Compound  Space group  System  Functional  Mean initial-state estimate of the In 3d5/2 binding energy [eV]  Range of the initial-state estimates of In 3d5/2 over the sites [eV]
Cd5In2Sn5O18  P21/m  element: In  r2SCAN, initial state alone  441.03  0.94